yttrium scandium arsenide Y₄ScAs₅ (#87); PBEsol (remark: without LO-TO splitting); maximum zone-center phonon frequency (no LO-TO splitting) 213 1/cm
vanadium phosphide V₅P₃ (#193), Te_P defect, 1 in 12; r2SCAN; cell length a 6.982 Å; c 4.820 Å; mean distance between the dopant and its 11 nearest neighbours 2.665 Å; volume change per atom 3.030 %